Calculated properties

Compound  Space group  Case  Method  Remark  Surface energy γ [J/m²]
monoclinic Mg4Pt2Ga3  C2/m  (110) surface plane, 8.1 Å film  r2SCAN meta-GGA  -  1.24
Cu5GaAl2  I4/mmm  (100) surface, 6.3 Å film  GGA-PBEsol  -  1.26
cubic MgPtCuIn  F-43m  (110) surface plane, 4.5 Å film  DFT-LDA  doubtful: it includes the strain energy of another functional's geometry  1.34
tetragonal UAsS  I4/mmm  (100) surface plane, 5.7 Å film  CHGNet 0.3.0 (machine-learned potential)  -  0.67
monoclinic InGa3Al2N6  C2  (100) surface plane, 4.8 Å film  GGA-PBEsol  -  2.13
orthorhombic SnPtO4  Cmmm  (100) surface plane, 9.8 Å film  DFT-LDA  doubtful: it includes the strain energy of another functional's geometry  1.84
orthorhombic LaAuInGa2  Imm2  (100) surface plane, 6.5 Å film  PET-OMat-S (machine-learned potential)  -  0.77
tetragonal AgCd2AlS4  I-42m  (100) surface plane, 14.3 Å film  HSE06 hybrid DFT  -  0.63
orthorhombic YCoGe2  Cmcm  (001) surface plane, 8.2 Å film  SOGGA  doubtful: it includes the strain energy of another functional's geometry  1.43
MgCu2Se2  R-3m  (11-20) surface, 3.9 Å film  r2SCAN meta-GGA  -  0.37
Pd3Ag  Pm-3m  (311) surface, 10.6 Å film  HSE06 hybrid DFT  doubtful: it includes the strain energy of another functional's geometry  1.39
Cd2ZnWO6  P21/c  (010) surface, 11.0 Å film  HSE06 hybrid DFT  -  0.69
monoclinic Cs2HfCl4Br2  C2/m  (010) surface plane, 14.7 Å film  GGA-PBEsol  -  0.15
orthorhombic La5NiTe2  Pbam  (100) surface plane, 12.1 Å film  r2SCAN meta-GGA  -  0.66
MgLa2O4  Cmce  (110) surface, 12.5 Å film  GGA-PBEsol  -  1.30
tetragonal Ti2TaSi2  P4/mbm  (100) surface plane, 10.0 Å film  r2SCAN meta-GGA  -  2.83
tetragonal Tl2HgSiSe4  I-42m  (001) surface plane, 13.4 Å film  r2SCAN meta-GGA  -  0.66
ZrNi2Al5  I4/mmm  (100) surface, 6.0 Å film  r2SCAN meta-GGA  -  1.89
ZrInTe  I4/mmm  (100) surface, 4.0 Å film  HSE12s  doubtful: it includes the strain energy of another functional's geometry  0.86
trigonal Pt2Au  P-3m1  (0001) surface plane, 7.0 Å film  GGA-PBEsol  -  1.72
tetragonal PdAg8  I4/mmm  (110) surface plane, 12.1 Å film  HISS  doubtful: it includes the strain energy of another functional's geometry  0.86
orthorhombic Ni4Al  Imma  (100) surface plane, 7.6 Å film  PET-OMat-S (machine-learned potential)  -  2.02
LaTaN2O  Pmc21  (110) surface, 9.9 Å film  MACE-MPA-0 (machine-learned potential)  -  1.52
SrAu2Zn2  I4/mmm  (100) surface, 4.2 Å film  r2SCAN meta-GGA  -  0.87